Computed values

A Ga atom (bonded to 4 O at 1.79 to 1.89 Å) (the higher in coupling of 2 such) in amorphous InGaZnO4 generated with a cooling rate of 270 K/ps (pristine, quenched model 2) was studied in r²SCAN (remark: such values missed their lab check; a learned potential made the glass; the sign means little, as η is near 1), where its ⁷¹Ga quadrupolar coupling constant C_Q equals 23.5 MHz and its EFG asymmetry parameter η equals 0.92.
A Ga atom (bonded to 6 O; 3.83 Å from the defect) at an O vacancy (charge +2; the missing O was bonded to 4 Ga; nearest metals Ga at 2.1 Å, Ga at 2.2 Å, Ga at 2.3 Å, Ga at 2.4 Å and Ga at 3.3 Å) in amorphous Ga2O3 was studied in r²SCAN (remark: such values missed their lab check; a learned potential made the glass), where its ⁷¹Ga quadrupolar coupling constant C_Q equals -14.7 MHz and its EFG asymmetry parameter η equals 0.25.
Within LAK on r²SCAN geometries, a Ga atom (bonded to 5 O; 2.93 Å from the defect) at interstitial H (charge -1; as a hydroxyl; nearest metals Ga at 2.3 Å, Ga at 2.5 Å, In at 2.7 Å, Ga at 2.9 Å and In at 3.1 Å) in non-crystalline In-Ga oxide of metal composition In:Ga = 1:2 (remark: such values missed their lab check; a learned potential made the glass; metals trap two of the electrons, and in HSE06 such forms are almost never as stable as charge +1) is found to have a ⁷¹Ga quadrupolar coupling constant C_Q of -32.8 MHz.
Within HSE06 on r²SCAN geometries, a Ga atom (bonded to 5 O; 3.23 Å from the defect) at interstitial H (charge -1; as H on metal; nearest metals Ga at 1.7 Å, In at 2.0 Å, Ga at 3.1 Å, Ga at 3.2 Å and Ga at 3.2 Å) in non-crystalline In-Ga oxide of metal composition In:Ga = 1:5 (remark: such values missed their lab check; a learned potential made the glass; usually not the lowest form at this charge; includes a lasting rearrangement of the glass) is found to have a ⁷¹Ga quadrupolar coupling constant C_Q of -20.2 MHz.
A Ga atom (bonded to 4 O; 3.14 Å from the defect) at an O vacancy holding one H (charge +1; as H on metal; the missing O was bonded to 3 Ga; nearest metals Ga at 1.8 Å, Ga at 2.3 Å, Ga at 2.8 Å, Ga at 3.0 Å and Ga at 3.1 Å) in non-crystalline In–Ga–Zn oxide with [In]:[Ga]:[Zn] = 1:4:1 was studied in LAK on r²SCAN geometries (remark: such values missed their lab check; a learned potential made the glass), where its ⁷¹Ga quadrupolar coupling constant C_Q equals 26.0 MHz.
A Ga atom (bonded to 5 O at 1.83 to 2.00 Å) in non-crystalline In–Ga–Zn oxide with [In]:[Ga]:[Zn] = 1:3:2 (pristine, quenched model 3) was studied in r²SCAN (remark: such values missed their lab check; a learned potential made the glass), where its ⁷¹Ga quadrupolar coupling constant C_Q equals -11.4 MHz and its EFG asymmetry parameter η equals 0.42.
A Ga atom (bonded to 4 O; 3.26 Å from the defect) at an O vacancy (charge +2; the missing O was bonded to 1 Ga and 2 Zn; nearest metals Ga at 2.3 Å, Zn at 2.9 Å, Ga at 2.9 Å, Zn at 2.9 Å and Ga at 3.3 Å) in non-crystalline Ga-Zn oxide of metal composition Ga:Zn = 5:1 was studied in r²SCAN (remark: such values missed their lab check; a learned potential made the glass; the sign means little, as η is near 1), where its ⁷¹Ga quadrupolar coupling constant C_Q equals -15.5 MHz and its EFG asymmetry parameter η equals 0.93.
Within HSE06 on r²SCAN geometries, a Ga atom (bonded to 5 O at 1.80 to 2.14 Å) in non-crystalline In–Ga–Zn oxide with [In]:[Ga]:[Zn] = 2:1:1 (pristine, quenched model 2) (remark: such values missed their lab check; a learned potential made the glass) is found to have a ⁷¹Ga quadrupolar coupling constant C_Q of 17.1 MHz.